## H6AlO4Br (space group C2/c), Te substituting for Br, 1 in 4
r2SCAN+D3(BJ) results
substitution energy: 3.18 eV

## monoclinic MoAl4 (space group Cm), Pt_Al center (site 4 of 7), 1 of 24 replaced
MACE-MPA-0 (machine-learned potential) results
substitution energy: -1.41 eV

## chalcopyrite CuInS2 (space group I-42d), Be substituting for Cu, 1 in 8
DFT-PBEsol results
substitution energy: -0.15 eV

## tetragonal V2Ir3Al (space group P4/mmm), Ga_Al center, 1 of 4 replaced
rVV10 results
remark: doubtful: it includes the strain energy of another functional's geometry
substitution energy: 1.09 eV

## Rb2CaThSe4 (space group P2/m), Gd substituting for Th, 1 in 4
DFT-PBEsol results
substitution energy: 1.30 eV

## 4Hb-tantalum diselenide, Cu_Ta center (site 2 of 2), 1 of 12 replaced
rVV10 results
substitution energy: 3.07 eV

## CdZn2S3 (space group P63mc), Al substituting for Zn (site 2 of 2), 1 in 16
vdW-DF2 results
remark: doubtful: it includes the strain energy of another functional's geometry
substitution energy: -0.08 eV

## tetragonal manganese distannide (space group I4/mcm), Ta_Mn center, 1 of 8 replaced
SevenNet-l3i5 (machine-learned potential) results
substitution energy: -0.02 eV

## alpha-lead dioxide (space group Pbcn), Bi_Pb center, 1 of 8 replaced
DFT-HSE06 results
remark: doubtful: it includes the strain energy of another functional's geometry
substitution energy: -0.54 eV

## Cu2GeTe3 (space group Cm), Ir substituting for Ge, 1 in 5
DFT-r2SCAN results
substitution energy: 0.67 eV

## orthorhombic RhIn2S4 (space group Imma), Cl_S center (next to 3 In and 1 Rh), 1 of 16 replaced
DFT-PBEsol results
substitution energy: -0.19 eV

## orthorhombic Zr4RuN2 (space group Cmcm), F_N center, 1 of 8 replaced
r2SCAN+SOC results
remark: doubtful: it includes the strain energy of another functional's geometry
substitution energy: -0.36 eV

## L12 TiPd3, Sc_Ti center, 1 of 8 replaced
PET-OMat-S (machine-learned potential) results
substitution energy: -1.03 eV

## orthorhombic ruthenium dinitride (space group Pnnm), W_Ru center, 1 of 8 replaced
DFT-PBEsol results
substitution energy: -0.56 eV

## tetragonal Ba2PtZn3Ga4 (space group P-4m2), Ni_Pt center, 1 of 4 replaced
PET-OMat-S (machine-learned potential) results
substitution energy: 1.21 eV

## monoclinic HfMoSb4 (space group Cm), As_Sb center (next to 3 Hf and 2 Mo), 1 of 32 replaced
DFT-r2SCAN results
substitution energy: -0.26 eV